## wurtzite AlN (space group P63mc), Si on Al's site next to a vacancy of Al, charge +1, spin 3/2, about C1 symmetry, nucleus: N with 3 Al at 1.87 to 1.89 Å, 3.52 Å from the atom with the most spin, mean of 2 alike
DD-PBE0 on HSE06 geometries results
remark: the ground state is unsure
isotropic ¹⁴N hyperfine coupling a: 8.96 MHz
axial ¹⁴N hyperfine coupling b (A∥ = a + 2b): 12.4 MHz
quadrupole coupling eQVzz/h of ¹⁴N: 5.50 MHz
net spin on the atom (in its Voronoi cell): 0.823 electrons